## Si:Te (Fd-3m, [Te] = 7.7×10²⁰ cm⁻³, 1.56% of Si sites), periodic charge-neutral doping, pristine r2SCAN lattice constants, SOC not included
HSE06 on r2SCAN geometries results
remark: not checked against measurements
doping-induced valence band edge shift (aligned at the host cores): -0.081 eV
spectral weight P_Km(k) of the valence band edge state: 98 %
Te character of the VBM: 2.8 %
dopant-induced CB edge shift (host-core reference): -0.214 eV
spectral weight retained by the conduction band edge: 77 %
projection of the CBM state onto Te: 9.8 %

## SiGe (space group F-43m) doped with 8.7×10²⁰ cm⁻³ Ga occupying 3.7% of the Si sublattice, ordered alloy, neutral dopants in a periodic supercell, undoped r2SCAN lattice parameters, without SOC
r²SCAN results
remark: not checked against measurements
doping-induced valence band edge shift (aligned at the host cores): 0.146 eV
spectral weight P_Km(k) of the valence band edge state: 93 %
Ga character of the VBM: 5.0 %
dopant-induced CB edge shift (host-core reference): 0.066 eV
spectral weight retained by the conduction band edge: 98 %
projection of the CBM state onto Ga: 1.3 %

## ZnO (space group P63mc) with 2.08% Nb occupancy of the Zn sites (8.8×10²⁰ Nb atoms per cm³), periodic array of neutral dopants, at the undoped r2SCAN lattice, site symmetry m, no spin-orbit coupling
LAK on r2SCAN geometries results
remark: not checked against measurements; another form is close in energy, and other methods may prefer it
doping-induced valence band edge shift (aligned at the host cores): -0.017 eV
spectral weight P_Km(k) of the valence band edge state: 86 %
Nb character of the VBM: 0.1 %
VBM exchange splitting ΔE_ex (minority − majority): 0.002 eV
dopant-induced CB edge shift (host-core reference): -0.015 eV
spectral weight retained by the conduction band edge: 98 %

## SnO2 (P42/mnm) with Bi on 2.08% of the Sn sites (5.7×10²⁰ cm⁻³), periodic array of neutral dopants, at the undoped r2SCAN lattice, no spin-orbit coupling
LAK on r2SCAN geometries results
remark: not checked against measurements
doping-induced valence band edge shift (aligned at the host cores): -0.009 eV
spectral weight P_Km(k) of the valence band edge state: 99 %
Bi character of the VBM: 0.0 %
VBM exchange splitting ΔE_ex (minority − majority): 0.011 eV

## InGaZnO4 (R3m) doped with germanium to 7.7×10²⁰ atoms/cm³ (6.25% of the indium sites), crystalline, Ga and Zn in distinct layers, ordered neutral dopants, lattice constants fixed at pristine r2SCAN values, SOC neglected
TASK on r2SCAN geometries results
remark: not checked against measurements
doping-induced valence band edge shift (aligned at the host cores): 0.004 eV
spectral weight P_Km(k) of the valence band edge state: 99 %
Ge character of the VBM: 0.0 %
dopant-induced CB edge shift (host-core reference): -0.134 eV
spectral weight retained by the conduction band edge: 98 %
projection of the CBM state onto Ge: 2.7 %

## heavily doped β-Ga2O3 (C2/m) in which H occupies 1.67% of the O positions (N_H = 9.5×10²⁰ cm⁻³), periodic supercell, dopant charge state q = 0, site next to 3 Ga (1 on tetrahedral sites), undoped r2SCAN cell parameters, site point group m, SOC not included
HSE06 on r2SCAN geometries results
remark: not checked against measurements; another form is close in energy, and other methods may prefer it
doping-induced valence band edge shift (aligned at the host cores): -0.027 eV
spectral weight P_Km(k) of the valence band edge state: 93 %
H character of the VBM: 0.1 %
dopant-induced CB edge shift (host-core reference): 0.004 eV
spectral weight retained by the conduction band edge: 96 %
projection of the CBM state onto H: 1.0 %

## β-Ga2O3 (C2/m) with Se on 2.78% of the O sites (1.6×10²¹ cm⁻³), periodic array of neutral dopants, site beside 3 Ga (1 of them tetrahedral), at the undoped r2SCAN lattice, no spin-orbit coupling
LAK on r2SCAN geometries results
remark: not checked against measurements
doping-induced valence band edge shift (aligned at the host cores): -0.126 eV
spectral weight P_Km(k) of the valence band edge state: 70 %
Se character of the VBM: 2.4 %
dopant-induced CB edge shift (host-core reference): 0.153 eV
spectral weight retained by the conduction band edge: 95 %
projection of the CBM state onto Se: 1.6 %

## InGaZnO4 (R3m) doped with titanium to 4.9×10²⁰ atoms/cm³ (4% of the gallium sites), crystalline, Ga and Zn in distinct layers, ordered neutral dopants, lattice constants fixed at pristine r2SCAN values, SOC neglected
TASK on r2SCAN geometries results
remark: not checked against measurements
doping-induced valence band edge shift (aligned at the host cores): -0.025 eV
spectral weight P_Km(k) of the valence band edge state: 96 %
Ti character of the VBM: 0.1 %
dopant-induced CB edge shift (host-core reference): 0.006 eV
spectral weight retained by the conduction band edge: 99 %
projection of the CBM state onto Ti: 0.3 %

## Si:B (Fd-3m, [B] = 9.2×10²⁰ cm⁻³, 1.85% of Si sites), periodic charge-neutral doping, pristine r2SCAN lattice constants, SOC not included
TASK on r2SCAN geometries results
remark: not checked against measurements
doping-induced valence band edge shift (aligned at the host cores): 0.104 eV
spectral weight P_Km(k) of the valence band edge state: 99 %
B character of the VBM: 2.6 %
dopant-induced CB edge shift (host-core reference): 0.084 eV
spectral weight retained by the conduction band edge: 99 %
projection of the CBM state onto B: 0.7 %

## In2O3:H (Ia-3, 4.17% of O sites, [H] = 1.9×10²¹ cm⁻³), periodic charge-neutral doping, pristine r2SCAN lattice constants, SOC not included
r²SCAN results
remark: not checked against measurements
doping-induced valence band edge shift (aligned at the host cores): -0.048 eV
spectral weight P_Km(k) of the valence band edge state: 94 %
H character of the VBM: 0.3 %
dopant-induced CB edge shift (host-core reference): 0.446 eV
spectral weight retained by the conduction band edge: 84 %
projection of the CBM state onto H: 5.5 %

## InAs:Ge (F-43m, [Ge] = 1.1×10²¹ cm⁻³, 6.25% of the As sublattice), regular array of uncharged dopant atoms, r2SCAN+rVV10-optimized cell of the undoped host, spin-orbit effects omitted
TASK on r2SCAN geometries results
remark: not checked against measurements
doping-induced valence band edge shift (aligned at the host cores): 0.205 eV
spectral weight P_Km(k) of the valence band edge state: 92 %
Ge character of the VBM: 10 %
dopant-induced CB edge shift (host-core reference): 0.154 eV
spectral weight retained by the conduction band edge: 98 %
projection of the CBM state onto Ge: 3.3 %

## InGaZnO4 (R3m) doped with titanium to 7.7×10²⁰ atoms/cm³ (6.25% of the indium sites), crystalline, Ga and Zn in distinct layers, ordered neutral dopants, lattice constants fixed at pristine r2SCAN values, SOC neglected
r²SCAN results
remark: not checked against measurements
doping-induced valence band edge shift (aligned at the host cores): 0.011 eV
spectral weight P_Km(k) of the valence band edge state: 98 %
Ti character of the VBM: 0.0 %
dopant-induced CB edge shift (host-core reference): 0.028 eV
spectral weight retained by the conduction band edge: 98 %
projection of the CBM state onto Ti: 0.9 %

## Si3Ge:Sb (P-4m2, [Sb] = 2.5×10²⁰ cm⁻³, 0.694% of Si sites), ordered alloy, periodic array of neutral dopants, site beside 2 Si and 2 Ge, at the undoped r2SCAN lattice, site symmetry mm2, no spin-orbit coupling
LAK on r2SCAN geometries results
remark: not checked against measurements; another form is close in energy, and other methods may prefer it
doping-induced valence band edge shift (aligned at the host cores): -0.012 eV
spectral weight P_Km(k) of the valence band edge state: 99 %
Sb character of the VBM: 0.7 %
dopant-induced CB edge shift (host-core reference): -0.027 eV
spectral weight retained by the conduction band edge: 100 %
projection of the CBM state onto Sb: 1.5 %

## F-43m 3C-SiC with Ge impurities filling 3.7% of the Si sites (N_Ge = 1.8×10²¹ cm⁻³), periodic charge-neutral doping, pristine r2SCAN lattice constants, SOC not included
HSE06 on r2SCAN geometries results
remark: not checked against measurements
doping-induced valence band edge shift (aligned at the host cores): 0.016 eV
spectral weight P_Km(k) of the valence band edge state: 98 %
Ge character of the VBM: 1.8 %
dopant-induced CB edge shift (host-core reference): 0.022 eV
spectral weight retained by the conduction band edge: 99 %
projection of the CBM state onto Ge: 2.8 %

## GaAs (space group F-43m) doped with 6.9×10²⁰ cm⁻³ S occupying 3.12% of the As sublattice, periodic charge-neutral doping, pristine r2SCAN lattice constants, SOC not included
TASK on r2SCAN geometries results
remark: not checked against measurements
doping-induced valence band edge shift (aligned at the host cores): -0.083 eV
spectral weight P_Km(k) of the valence band edge state: 98 %
S character of the VBM: 1.3 %
dopant-induced CB edge shift (host-core reference): -0.179 eV
spectral weight retained by the conduction band edge: 82 %
projection of the CBM state onto S: 3.5 %

## hexagonal 2H-WS2 (P63/mmc) with W sites 4.17% occupied by Nb (7.7×10²⁰ dopants/cm³), bulk layered host at its undoped r2SCAN+rVV10 lattice constants, regularly spaced neutral dopants, without spin-orbit effects
HSE06 on r2SCAN+rVV10 geometries results
remark: not checked against measurements
doping-induced valence band edge shift (aligned at the host cores): 0.127 eV
spectral weight P_Km(k) of the valence band edge state: 97 %
Nb character of the VBM: 3.7 %
dopant-induced CB edge shift (host-core reference): 0.040 eV
spectral weight retained by the conduction band edge: 98 %
projection of the CBM state onto Nb: 0.9 %

## β-Ga2O3:Ce (C2/m) with [Ce] = 3.2×10²¹ cm⁻³ (8.33% of the Ga sites), dopants: neutral and periodic, site neighbors: 6 O, lattice: undoped r2SCAN, SOC: off
r²SCAN results
remark: not checked against measurements; dopant states pin the Fermi level, so the carrier count is an estimate
doping-induced valence band edge shift (aligned at the host cores): -0.068 eV
spectral weight P_Km(k) of the valence band edge state: 55 %
Ce character of the VBM: 2.5 %
VBM exchange splitting ΔE_ex (minority − majority): 0.004 eV
dopant-induced CB edge shift (host-core reference): 0.288 eV
spectral weight retained by the conduction band edge: 80 %

## P-4m2 Si3Ge with 2.08% of the Ge atoms replaced by P (2.5×10²⁰ cm⁻³), ordered alloy, neutral dopants in a periodic supercell, undoped r2SCAN lattice parameters, without SOC
LAK on r2SCAN geometries results
remark: not checked against measurements
doping-induced valence band edge shift (aligned at the host cores): -0.015 eV
spectral weight P_Km(k) of the valence band edge state: 98 %
P character of the VBM: 0.3 %
dopant-induced CB edge shift (host-core reference): -0.040 eV
spectral weight retained by the conduction band edge: 98 %
projection of the CBM state onto P: 2.4 %

## InGaZnO4 (R3m) with Sc on 6.25% of the In sites (7.7×10²⁰ cm⁻³), crystal with Ga and Zn in separate layers, periodic array of neutral dopants, at the undoped r2SCAN lattice, no spin-orbit coupling
r²SCAN results
remark: not checked against measurements
doping-induced valence band edge shift (aligned at the host cores): -0.001 eV
spectral weight P_Km(k) of the valence band edge state: 100 %
Sc character of the VBM: 0.0 %
dopant-induced CB edge shift (host-core reference): 0.071 eV
spectral weight retained by the conduction band edge: 99 %
projection of the CBM state onto Sc: 0.5 %

## InGaZnO4 (R3m) doped with aluminum to 7.7×10²⁰ atoms/cm³ (6.25% of the zinc sites), crystalline, Ga and Zn in distinct layers, ordered neutral dopants, lattice constants fixed at pristine r2SCAN values, SOC neglected
r²SCAN results
remark: not checked against measurements
doping-induced valence band edge shift (aligned at the host cores): -0.059 eV
spectral weight P_Km(k) of the valence band edge state: 85 %
Al character of the VBM: 0.1 %
dopant-induced CB edge shift (host-core reference): -0.027 eV
spectral weight retained by the conduction band edge: 100 %
projection of the CBM state onto Al: 0.4 %

## InP (space group F-43m) doped with 6.1×10²⁰ cm⁻³ Cd occupying 3.12% of the In sublattice, regular array of uncharged dopant atoms, r2SCAN+rVV10-optimized cell of the undoped host, spin-orbit effects omitted
LAK on r2SCAN geometries results
remark: not checked against measurements
doping-induced valence band edge shift (aligned at the host cores): 0.085 eV
spectral weight P_Km(k) of the valence band edge state: 96 %
Cd character of the VBM: 2.4 %
dopant-induced CB edge shift (host-core reference): 0.059 eV
spectral weight retained by the conduction band edge: 99 %
projection of the CBM state onto Cd: 0.7 %

## GaN (space group P63mc) doped with 1.2×10²¹ cm⁻³ S (2.78% of the N sublattice), periodic charge-neutral doping, pristine r2SCAN lattice constants, SOC not included
LAK on r2SCAN geometries results
remark: not checked against measurements
doping-induced valence band edge shift (aligned at the host cores): -0.042 eV
spectral weight P_Km(k) of the valence band edge state: 98 %
S character of the VBM: 1.3 %
dopant-induced CB edge shift (host-core reference): -0.016 eV
spectral weight retained by the conduction band edge: 98 %
projection of the CBM state onto S: 0.9 %

## InP (F-43m) with C on 3.12% of the In sites (6.1×10²⁰ cm⁻³), periodic array of neutral dopants, at the undoped r2SCAN+rVV10 lattice, site symmetry 3m, no spin-orbit coupling
TASK on r2SCAN geometries results
remark: not checked against measurements; another form is close in energy, and other methods may prefer it
doping-induced valence band edge shift (aligned at the host cores): 0.044 eV
spectral weight P_Km(k) of the valence band edge state: 78 %
C character of the VBM: 2.6 %
VBM exchange splitting ΔE_ex (minority − majority): -0.082 eV
dopant-induced CB edge shift (host-core reference): -0.398 eV
spectral weight retained by the conduction band edge: 50 %

## P42/mnm SnO2 with [As_Sn] = 1.7×10²¹ cm⁻³ (6.25% of Sn sites), periodic charge-neutral doping, pristine r2SCAN lattice constants, SOC not included
LAK on r2SCAN geometries results
remark: not checked against measurements
doping-induced valence band edge shift (aligned at the host cores): 0.013 eV
spectral weight P_Km(k) of the valence band edge state: 99 %
As character of the VBM: 0.0 %
dopant-induced CB edge shift (host-core reference): -0.524 eV
spectral weight retained by the conduction band edge: 86 %
projection of the CBM state onto As: 10 %

## hexagonal SiC (4H, P6₃mc) containing 3.8×10²⁰ Al atoms/cm³ in place of 0.781% of the Si atoms, neutral dopants periodically arranged on hexagonal sites (4 C neighbors, symmetry 3m), undoped lattice constants from r2SCAN, SOC omitted
LAK on r2SCAN geometries results
remark: not checked against measurements; another form is close in energy, and other methods may prefer it
doping-induced valence band edge shift (aligned at the host cores): 0.061 eV
spectral weight P_Km(k) of the valence band edge state: 82 %
Al character of the VBM: 1.5 %
dopant-induced CB edge shift (host-core reference): 0.017 eV
spectral weight retained by the conduction band edge: 99 %
projection of the CBM state onto Al: 0.2 %

## Hf-doped InGaZnO4 (R3m, 11.1% of Zn sites substituted, 1.4×10²¹ cm⁻³), crystalline, Ga and Zn in distinct layers, ordered neutral dopants, lattice constants fixed at pristine r2SCAN values, SOC neglected
LAK on r2SCAN geometries results
remark: not checked against measurements
doping-induced valence band edge shift (aligned at the host cores): -0.199 eV
spectral weight P_Km(k) of the valence band edge state: 68 %
Hf character of the VBM: 0.3 %
dopant-induced CB edge shift (host-core reference): -0.050 eV
spectral weight retained by the conduction band edge: 99 %
projection of the CBM state onto Hf: 1.0 %

## β-Ga2O3:Sb (C2/m) with [Sb] = 3.2×10²¹ cm⁻³ (8.33% of the Ga sites), neutral dopant in a periodic supercell, site coordinated by 6 O, undoped r2SCAN lattice parameters, C_s site symmetry, without SOC
TASK on r2SCAN geometries results
remark: not checked against measurements
doping-induced valence band edge shift (aligned at the host cores): -0.040 eV
spectral weight P_Km(k) of the valence band edge state: 84 %
Sb character of the VBM: 0.4 %

## β-Ga2O3 (C2/m) with Al on 4.17% of the Ga sites (1.6×10²¹ cm⁻³), periodic array of neutral dopants, site beside 6 O, at the undoped r2SCAN lattice, site symmetry m, no spin-orbit coupling
TASK on r2SCAN geometries results
remark: not checked against measurements; another form is close in energy, and other methods may prefer it
doping-induced valence band edge shift (aligned at the host cores): 0.020 eV
spectral weight P_Km(k) of the valence band edge state: 99 %
Al character of the VBM: 0.0 %
dopant-induced CB edge shift (host-core reference): 0.051 eV
spectral weight retained by the conduction band edge: 100 %
projection of the CBM state onto Al: 0.7 %

## F-43m 3C-SiC with Sb impurities filling 3.12% of the Si sites (N_Sb = 1.5×10²¹ cm⁻³), periodic charge-neutral doping, pristine r2SCAN lattice constants, SOC not included
TASK on r2SCAN geometries results
remark: not checked against measurements
doping-induced valence band edge shift (aligned at the host cores): -0.065 eV
spectral weight P_Km(k) of the valence band edge state: 99 %
Sb character of the VBM: 1.5 %
dopant-induced CB edge shift (host-core reference): -0.115 eV
spectral weight retained by the conduction band edge: 99 %
projection of the CBM state onto Sb: 8.1 %

## 3C-SiC (F-43m) with Sb on 0.926% of the Si sites (4.5×10²⁰ cm⁻³), periodic array of neutral dopants, at the undoped r2SCAN lattice, no spin-orbit coupling
TASK on r2SCAN geometries results
remark: not checked against measurements
doping-induced valence band edge shift (aligned at the host cores): -0.019 eV
spectral weight P_Km(k) of the valence band edge state: 99 %
Sb character of the VBM: 0.3 %
dopant-induced CB edge shift (host-core reference): -0.040 eV
spectral weight retained by the conduction band edge: 100 %
projection of the CBM state onto Sb: 3.0 %

## Si3Ge (space group P-4m2) with 12.5% of the Ge atoms replaced by Ga (1.5×10²¹ cm⁻³), ordered alloy, neutral dopants in a periodic supercell, undoped r2SCAN lattice parameters, without SOC
TASK on r2SCAN geometries results
remark: not checked against measurements
doping-induced valence band edge shift (aligned at the host cores): 0.211 eV
spectral weight P_Km(k) of the valence band edge state: 95 %
Ga character of the VBM: 7.2 %
dopant-induced CB edge shift (host-core reference): 0.139 eV
spectral weight retained by the conduction band edge: 96 %
projection of the CBM state onto Ga: 3.8 %

## SiGe (space group F-43m) doped with 3.7×10²⁰ cm⁻³ Sb occupying 1.56% of the Ge sublattice, ordered alloy, neutral dopants in a periodic supercell, undoped r2SCAN lattice parameters, without SOC
LAK on r2SCAN geometries results
remark: not checked against measurements
doping-induced valence band edge shift (aligned at the host cores): -0.023 eV
spectral weight P_Km(k) of the valence band edge state: 100 %
Sb character of the VBM: 1.0 %
dopant-induced CB edge shift (host-core reference): -0.035 eV
spectral weight retained by the conduction band edge: 99 %
projection of the CBM state onto Sb: 2.9 %